Simulation summary

1. SnSi3O8 in P2/m, N dopant on an O site (N_O) (site 4 of 4), with 12.5% nitrogen: PW91 calculated largest energy gap near the Fermi level 1.977 eV, calculated energy gap between occupied and unoccupied states 0.000 eV
2. Sn3Se2S4 in P-1, sheet, 2 layers: HSE06@PBE ionization potential (IP) 6.94 eV
3. TiHfPb2O6 in P4mm: HSE03 calculated largest energy gap near the Fermi level 3.345 eV, calculated energy gap between occupied and unoccupied states 3.345 eV
4. In4N3Cl3 in Cm: HSE06@PBE calculated VBM–CBM gap 0.41 eV
5. Au4Cr in I4/m, (110) slab, 4.6 Å thick: PBE (remark: doubtful: differences from other cells or methods may come from unequal k-meshes, smearings or other settings) maximum spin magnetic moment on a single atom 3.578 Bohr magnetons
6. 211 MAX phase vanadium aluminum carbide, (10-10) slab, 12.6 Å thick: r2SCAN DOS within ~0.2 eV of EF 0.695 states/eV per atom
7. CdHgSTe in P3m1, neutral Hg vacancy, 36-atom cell, from the pure elements: PET-OMat-S+D3(BJ) (machine-learned potential) formation enthalpy 1.61 eV
8. D019 WCo3 in P63/mmc, Mo substituting for W, 1 in 6: PBE (remark: doubtful: the average over energy may be far from the value at the Fermi level itself, and can even change the other way) DOS within ~0.4 eV of EF 0.859 states/eV per atom, degree of spin polarisation around EF -6.65 %
9. TiLuN2 in P4/mmm: PBEsol atomic volume 11.1 Å³ per atom
10. zinc-blende aluminum antimonide: HSE06@PBE calculated VBM–CBM gap 1.73 eV; vs experimental value: band gap 1.65 eV (indirect)
11. Pt2HfCa in Amm2, (010) slab, 6.8 Å thick: PET-OMAD-S (machine-learned potential) surface energy γ 1.29 J m-2
12. InAlO3 in R3c, neutral O self-interstitial (O_i), 40-atom supercell: HSE06@PBE calculated largest energy gap near the Fermi level 3.662 eV, calculated energy gap between occupied and unoccupied states 3.662 eV
13. iron (Fe) in Fm-3m, (111) slab, 7.9 Å thick: PBE DOS within ~0.2 eV of EF 1.976 states/eV per atom, degree of spin polarisation around EF -2.25 %, maximum spin magnetic moment on a single atom 1.002 Bohr magnetons
14. NiCoGeSi in P2_1/m, (001) slab, 11.7 Å thick: PBEsol average nearest-neighbour interatomic distance 2.280 Å, distance between the top and bottom atomic planes of the slab 10.44 Å, shortest interatomic distance 2.260 Å
15. TaHf in R-3m, (11-20) slab, 10.6 Å thick: r2SCAN (remark: doubtful: it includes the strain energy of another functional's geometry) surface energy γ 2.08 J m-2
16. zircon-type lanthanum vanadate, Sn dopant on a vanadium site (Sn_V), 1 out of 6: LDA maximum spin magnetic moment on a single atom 0.142 Bohr magnetons